First-principles data

r2SCAN gives an O atom (bonded to 4 Zn; 2.67 Å from the defect) at interstitial H (charge -1; as a hydroxyl; nearest metals Zn at 2.4 Å, Zn at 2.7 Å, Zn at 2.7 Å, In at 2.8 Å and In at 2.9 Å) in amorphous oxide of In and Zn in the atomic ratio 1:3 (remark: not checked against measurements; a learned potential made the glass; it may ionize in a larger cell; metals trap two of the electrons, and in HSE06 such forms are almost never as stable as charge +1; includes a lasting rearrangement of the glass; without the cell's charged background, about 0.2 eV higher per unit of positive charge; with the core hole its sign may differ) an initial-state O 1s binding-energy shift (relative to its element's mean in the defect-free film) of 0.18 eV and an initial-state O 1s binding-energy shift (relative to the same atom without the defect) of -0.02 eV.
HSE06 + one-dimensional multiphonon theory gives the V_Ge–B_Ge pair in zinc-blende Si0.5Ge0.5 (space group F-43m) (an ordered alloy, net spin 1 μB at charge 0 and 0 μB at charge -1) (remark: the same atoms are lower as another defect; the spin is unsure; a lower electronic state was found; from an extrapolated curve; near or past the s-wave limit, so it only shows fast capture; such values missed their lab check badly, and real capture can be far faster) a direct multiphonon capture cross-section at 300 K (hole capture at charge -1) of 3.6e-13 cm², a direct multiphonon capture cross-section at 150 K (hole capture at charge -1) of 9.4e-13 cm², a direct multiphonon capture cross-section at 450 K (hole capture at charge -1) of 2.1e-13 cm², a direct multiphonon capture coefficient at 300 K (hole capture at charge -1) of 6.2e-06 cm³/s and an activation energy of the capture cross-section near 300 K (hole capture at charge -1) of -0.04 eV.
DD-r2SCAN gives the V_O–S_O pair in zinc oxide (net spin 1 μB at charge +1 and 0 μB at charge 0) (remark: one charge is never the lowest (negative U)) a mass-weighted displacement ΔQ between the charge states (+1/0) of 5.33 amu^½ Å and a largest displacement of an atom between the charge states (+1/0) of 0.34 Å.
RPBE gives V at the hcp Ru Σ7 (21-30)[0001] symmetric tilt GB (one solute atom per 0.61 nm²) (remark: the same calculation in r2SCAN missed its lab check) a segregation energy from a substitutional site in bulk Ru (negative if bound) (most stable site) of -0.41 eV.
HISS gives a •N≡Si2Ga dangling bond with an added F, near the interface of Si3N4 on polar-face Al0.25Ga0.75N (1.1 Å into the amorphous Si3N4 from interface 1, the metal face, (0001), of Al0.25Ga0.75N against Si3N4) (remark: one site in one model; the site was built around H, so may be tight; a lower structure may be missing; the passivant doesn't stay bonded at the defect; the defect moves or rebonds away from this site; not checked against measurements) a binding energy (positive if bound) relative to a free F atom (charge -1 before and after) of 1.19 eV, a binding energy (positive if bound) relative to a free F atom (Fermi level at mid-gap of Al0.25Ga0.75N) of 1.19 eV and a binding energy (positive if bound) relative to a free F atom (Fermi level at the CBM of Al0.25Ga0.75N) of 2.93 eV.
ωB97M-V/SMD//B3LYP-D4 with no outer waters predicts that the aqueous conversion of [Ge(C4H3O5)(OH)3]²⁻ (trigonal bipyramidal, singlet, ligand bound by 1 alcohol O and 1 carboxyl O) to [Ge(C4H3O5)(OH)3(H2O)]²⁻ (octahedral, singlet, ligand bound by 1 alcohol O and 1 carboxyl O) (balanced by liquid water; ligand, in any protonation state: L-malate) (remark: not checked against measurements) has a standard Gibbs energy change at 25 °C of 22.6 kJ/mol.
HSE06 at r2SCAN's lattice gives Ge on Zr's site next to Si on Zr's site in monoclinic ZrO2 (space group P21/c) (charge +1, C1 symmetry, local vibrational mode: the 2nd highest of 3, mainly a stretch of O-Si) (remark: its lab check passed, but had no case like this) a harmonic wavenumber of 899 cm-1.
r2SCAN-D4/SMD//B3LYP-D4 predicts that the wet-etch step in which HF in water breaks the Ge-O bond of the SiGe cluster model GeH2(SiH3)-OH (3 further explicit waters, etchant at 1 mol/L, associative path) (remark: this method missed its lab check) has a log10 of the Eyring rate per bond in s⁻¹ (25 °C, 1 mol/L of etchant) of 4.3.
r2SCAN+rVV10 gives the reaction Si-H* + Ge2H6 → Si-GeH3* + GeH4 (ligand exchange on a hydrogen-ended surface; GeH3 = germyl) on Si(100)-(2×1), with one H on each dimer atom (1.18 nm² cell) (remark: its k-points omit Γ, so the gap may be too wide) a lowest unoccupied level of the slab (after the step, with any gaseous product gone, relative to vacuum) of -3.74 eV.
r2SCAN+rVV10 with HSE06 band edges gives N on Se's site in rhombohedral Bi2Se3 (space group R-3m) (on the 6c site with 3 Bi neighbours at a mean 2.85 Å, in the growth that favours it most, with chemical potentials relative to the elements of -1.03 eV for N and -0.73 eV for Se) (remark: not checked against measurements) a formation energy with Fermi level at valence band top (charge +5) of 3.82 eV, a formation energy with Fermi level at valence band top (charge -1) of 3.56 eV and a formation energy with Fermi level in mid gap of 3.16 eV.
ωB97X-D3(BJ) predicts that the gas-phase protolysis Ru(Me-amd)2(CO)2 + HN(CH3)2 → Ru(N(CH3)2)(Me-amd)(CO)2 + HMe-amd (HMe-amd: N,N'-dimethylacetamidine, Me-amd: N,N'-dimethylacetamidinate) has an activation entropy at 298 K and 1 bar (from separated reactants, singlet path) of -214.2 J/(mol K) and a zero-point contribution to the activation enthalpy (from separated reactants, singlet path) of -1.4 kJ/mol.
r2SCAN gives the V_Si(H)_3 defect near the interface of a SiO2 overlayer on Si(001), model 2 (2.7 Å into the Si from interface 1) (remark: one site in one model; includes a wider rearrangement of the stack; the same calculation in HSE06 missed its lab check) a transition level above valence band of Si (+1/0) of 0.05 eV.
HSE06 gives the Mg_Si–Ga_Si pair in α-quartz silica (charge 0, spin 1/2, about C1 symmetry, nucleus: O with 1 O at 1.33 Å and 1 Mg at 2.13 Å, part of the defect and with the most spin) a principal ¹⁷O hyperfine value (smallest in size) of 61.7 MHz, a principal ¹⁷O hyperfine value (middle in size) of 62.9 MHz, a principal ¹⁷O hyperfine value (largest in size) of -279 MHz and a core-polarization part of the isotropic ¹⁷O hyperfine coupling of 94.5 MHz.
r2SCAN+rVV10//rev-vdW-DF2 gives OCFO* → CFO* + O* on Cu(111) (remark: not checked against measurements) a reaction energy (each species adsorbed separately) of 1.20 eV.
r2SCAN+rVV10 gives a C atom (bonded to 3 H and O; C-O 1.47 Å; one of 2 alike) of intact adsorbed SiPh(OMe)3 on amorphous Al2O3 with 7.2 OH per nm² (coverage 0.45 per nm²) (remark: one small patch, and a learned potential made the glass; the surface is metastable, as it has a lower form) a bond length C-H of 1.09 Å and a height above the adsorbate-free surface's top heavy atom of 0.7 Å.
r2SCAN gives a free-standing 0.42 nm thick (10-11) film of Re (space group P63/mmc) (4 atomic layers, both faces Re-terminated and cut 0.35 Å above the next layer, 300 K, current along [11-2-3]) (remark: not checked against measurements) a ballistic conductance per width (Fermi level shifted by -0.2 eV) of 7.14 G₀/nm, a ballistic conductance per width (Fermi level shifted by -0.1 eV) of 6.75 G₀/nm, a ballistic conductance per width (Fermi level shifted by +0.1 eV) of 4.31 G₀/nm and a ballistic conductance per width (Fermi level shifted by +0.2 eV) of 5.99 G₀/nm.